First-principles data

Task: estimate the PBEsol on r2SCAN+rVV10 geometries result for perovskite-phase BiAlO₃ (unstressed R3c structure, pseudo-cubic axes ordered a ≤ b ≤ c) (remark: not checked against measurements).
Answer: a-axis Born effective charge averaged over the Bi atoms 4.99 e, average Born dynamical charge of Bi along b 4.99 e, average c-axis Born charge of bismuth 4.99 e, a-axis Born effective charge averaged over the Al atoms 2.99 e, average Born dynamical charge of Al along b 2.99 e and average c-axis Born charge of aluminum 2.99 e